Calculated properties

Ca2RuSn3 (P63/mmc); r2SCAN; number of electrons in occupied 4d states per Ru atom: 7.7; Ru 4d-band center vs. EF (occupied states): -2.01 eV; number of electrons in occupied 5s states per Sn atom: 1.5; Sn 5s-band center vs. EF (occupied states): -7.86 eV; number of electrons in occupied 5p states per Sn atom: 3.2; Sn 5p-band center vs. EF (occupied states): -3.25 eV